DFT results

r2SCAN meta-GGA run on Ti₂Nb₂CN₃ (P4/mmm, No. 123) finished: electronic DOS in a window of about ±0.4 eV centered on the Fermi energy = 0.430 states/eV per atom
HSE06 hybrid DFT run on MgAgP (F-43m), (110) surface, 4.3 Å film finished: EA = 3.3 eV
HSE06 hybrid DFT run on PdSe2 (Pa-3), Ga substituting for Pd, 1 in 8 (remark: doubtful: it includes the strain energy of another functional's geometry) finished: substitution energy = 0.2 eV
r2SCAN meta-GGA run on IrRhAl₂ (Fm3̄m, No. 225) finished: electronic DOS in a window of about ±0.2 eV centered on the Fermi energy = 0.305 states/eV per atom, average electron speed at the Fermi level = 4.646 10⁵ m/s